Simulation summary

compound  system  method  remark  decadic logarithm of the reactive sticking coefficient at 300 °C in the absence of blocking by the layer
scission of surface-bound CH₃OH into surface-bound CH₃ and OH on Ir(111) predosed with Cl to 7.8 atoms/nm²  simulation cell of 1.03 nm² in the surface plane  harmonic transition-state theory on RPBE//rev-vdW-DF2  the search may have missed a lower arrangement of the layer; a lower path, on which other bonds change too, may exist  -32.4
dissociation of adsorbed NH₃ into adsorbed NH₂ and H on NH-precovered Mo(321) (14.4 NH per nm²)  simulation cell of 1.11 nm² in the surface plane  harmonic transition-state theory on rev-vdW-DF2  this method missed its lab check on clean surfaces' barriers; the search may have missed a lower arrangement of the layer; any barrier to entering the layer is left out  -0.9
N₂H₄(ads) → 2 NH₂(ads) on Ru(0001) with 5.9 preadsorbed O atoms per nm²  simulation cell of 1.02 nm² in the surface plane  harmonic transition-state theory on rev-vdW-DF2  this method missed its lab check on clean surfaces' barriers; any barrier to entering the layer is left out  0.0
reaction Rh(acac)(cod)* → Rh(acac)* + cod* on Rh(111) precovered with 7.6 O per nm²  1.57 nm² cell, acac: acetylacetonate, cod: 1,5-cyclooctadiene  harmonic transition-state theory on optB88-vdW//rev-vdW-DF2  the same calculation in rev-vdW-DF2 missed its lab check on clean surfaces' barriers; the layer has a lower arrangement that the search missed; the layer rearranges into a higher form than its reference, and a lower one may exist; the search may have missed a lower arrangement of the layer; only an estimate, as no saddle converged; may be too fast, as any rise to the separated fragments isn't counted  -0.5